r²SCAN run on Zr5Ge2Te [I4/mcm, No. 140] finished: imaginary part of the dielectric constant due to interband transitions at 0.5 eV = 69, imaginary part of the dielectric constant due to interband transitions at 0.75 eV = 31, imaginary part of the dielectric constant due to interband transitions at 1 eV = 29, imaginary part of the dielectric constant due to interband transitions at 1.25 eV = 26, imaginary part of the dielectric constant due to interband transitions at 1.5 eV = 22, imaginary part of the dielectric constant due to interband transitions at 2 eV = 18
r²SCAN run on Sc2RhGeSi [C2/m, No. 12] finished: imaginary part of the dielectric constant due to interband transitions at 0.5 eV = 46, imaginary part of the dielectric constant due to interband transitions at 0.75 eV = 28, imaginary part of the dielectric constant due to interband transitions at 1 eV = 23, imaginary part of the dielectric constant due to interband transitions at 1.25 eV = 20, imaginary part of the dielectric constant due to interband transitions at 1.5 eV = 22, imaginary part of the dielectric constant due to interband transitions at 2 eV = 17
r²SCAN run on MgIr2Cu [C2/m] finished: imaginary part of the dielectric constant due to interband transitions at 3 eV = 14, imaginary part of the dielectric constant due to interband transitions at 5 eV = 6.2
r²SCAN run on PdAg5Au6 [C2/m] finished: imaginary part of the dielectric constant due to interband transitions at 0.5 eV = 32, imaginary part of the dielectric constant due to interband transitions at 0.75 eV = 27, imaginary part of the dielectric constant due to interband transitions at 1 eV = 10, imaginary part of the dielectric constant due to interband transitions at 1.25 eV = 4.8, imaginary part of the dielectric constant due to interband transitions at 1.5 eV = 4.2, imaginary part of the dielectric constant due to interband transitions at 2 eV = 5.4
r²SCAN+rVV10 run on CaLaAu2Sb2 [P63/mmc] finished: imaginary part of the dielectric constant due to interband transitions at 0.5 eV = 9.1, imaginary part of the dielectric constant due to interband transitions at 0.75 eV = 4.3, imaginary part of the dielectric constant due to interband transitions at 1 eV = 5.6, imaginary part of the dielectric constant due to interband transitions at 1.25 eV = 15, imaginary part of the dielectric constant due to interband transitions at 1.5 eV = 23, imaginary part of the dielectric constant due to interband transitions at 2 eV = 11
r²SCAN run on Sc4SiSe2S [P2/m, No. 10] finished: imaginary part of the dielectric constant due to interband transitions at 0.5 eV = 12, imaginary part of the dielectric constant due to interband transitions at 0.75 eV = 6.4, imaginary part of the dielectric constant due to interband transitions at 1 eV = 10, imaginary part of the dielectric constant due to interband transitions at 1.25 eV = 7.7, imaginary part of the dielectric constant due to interband transitions at 1.5 eV = 7.5, imaginary part of the dielectric constant due to interband transitions at 2 eV = 9.2
r²SCAN run on ScZn2In [Amm2, No. 38] finished: imaginary part of the dielectric constant due to interband transitions at 3 eV = 14, imaginary part of the dielectric constant due to interband transitions at 5 eV = 9.8
r²SCAN run on Fe2Ni5Ga [Fmmm, No. 69] finished: imaginary part of the dielectric constant due to interband transitions at 0.5 eV = 84, imaginary part of the dielectric constant due to interband transitions at 0.75 eV = 38, imaginary part of the dielectric constant due to interband transitions at 1 eV = 34, imaginary part of the dielectric constant due to interband transitions at 1.25 eV = 33, imaginary part of the dielectric constant due to interband transitions at 1.5 eV = 28, imaginary part of the dielectric constant due to interband transitions at 2 eV = 24
r²SCAN run on Cr4ZnGeC2 [P-6m2] finished: imaginary part of the dielectric constant due to interband transitions at 3 eV = 15, imaginary part of the dielectric constant due to interband transitions at 5 eV = 11
r²SCAN run on Ca2MgIr2Sn3 [Cm, No. 8] finished: imaginary part of the dielectric constant due to interband transitions at 0.5 eV = 61, imaginary part of the dielectric constant due to interband transitions at 0.75 eV = 43, imaginary part of the dielectric constant due to interband transitions at 1 eV = 25, imaginary part of the dielectric constant due to interband transitions at 1.25 eV = 18, imaginary part of the dielectric constant due to interband transitions at 1.5 eV = 18, imaginary part of the dielectric constant due to interband transitions at 2 eV = 11
r²SCAN run on LiSr2Pt4Ge3 [P-4m2, No. 115] finished: imaginary part of the dielectric constant due to interband transitions at 0.5 eV = 69, imaginary part of the dielectric constant due to interband transitions at 0.75 eV = 37, imaginary part of the dielectric constant due to interband transitions at 1 eV = 32, imaginary part of the dielectric constant due to interband transitions at 1.25 eV = 19, imaginary part of the dielectric constant due to interband transitions at 1.5 eV = 20, imaginary part of the dielectric constant due to interband transitions at 2 eV = 9.4
r²SCAN run on Pd5Pt4In4 [I4/m, No. 87] finished: imaginary part of the dielectric constant due to interband transitions at 3 eV = 9.9, imaginary part of the dielectric constant due to interband transitions at 5 eV = 6.9
r²SCAN run on YCu2Au4 [I4/mmm, No. 139] finished: imaginary part of the dielectric constant due to interband transitions at 0.5 eV = 90, imaginary part of the dielectric constant due to interband transitions at 0.75 eV = 45, imaginary part of the dielectric constant due to interband transitions at 1 eV = 41, imaginary part of the dielectric constant due to interband transitions at 1.25 eV = 37, imaginary part of the dielectric constant due to interband transitions at 1.5 eV = 21, imaginary part of the dielectric constant due to interband transitions at 2 eV = 14
r²SCAN run on Ag2Zn2Ga5 [P-1, No. 2] finished: imaginary part of the dielectric constant due to interband transitions at 0.5 eV = 117, imaginary part of the dielectric constant due to interband transitions at 0.75 eV = 66, imaginary part of the dielectric constant due to interband transitions at 1 eV = 50, imaginary part of the dielectric constant due to interband transitions at 1.25 eV = 44, imaginary part of the dielectric constant due to interband transitions at 1.5 eV = 43, imaginary part of the dielectric constant due to interband transitions at 2 eV = 34
r²SCAN run on NiPdGaAl [F-43m, No. 216] finished: imaginary part of the dielectric constant due to interband transitions at 3 eV = 14, imaginary part of the dielectric constant due to interband transitions at 5 eV = 7.5
r²SCAN run on ScCu8In3 [R3m, No. 160] finished: imaginary part of the dielectric constant due to interband transitions at 0.5 eV = 84, imaginary part of the dielectric constant due to interband transitions at 0.75 eV = 61, imaginary part of the dielectric constant due to interband transitions at 1 eV = 71, imaginary part of the dielectric constant due to interband transitions at 1.25 eV = 60, imaginary part of the dielectric constant due to interband transitions at 1.5 eV = 44, imaginary part of the dielectric constant due to interband transitions at 2 eV = 24